DFT results

As₂Se₃ (arsenic triselenide), 2D slab, both in-plane lattice constants changed by +1.2%; DFT (r2SCAN); average nearest-neighbor distance 2.472 Å; thickness d from the bottommost to the topmost atom 5.836 Å; shortest bond length from Se to its first coordination sphere 2.396 Å; maximum first-shell Se–neighbour separation r_max 2.877 Å